DFT results

Q: What does DD-PBE0 on HSE06 geometries give for the Si–Ti complex (Si_Al–Ti_Al) in aluminum nitride (charge +1, spin 1/2, about C1 symmetry, nucleus: Al with 4 N at 1.88 to 1.89 Å, 3.13 Å from the atom with the most spin) (remark: the isotropic part lacks core polarization)?
A: The isotropic hyperfine parameter a for ²⁷Al is 8.94 MHz and the ²⁷Al dipolar hyperfine coupling b (A∥ = a_iso + 2b) is 1.12 MHz.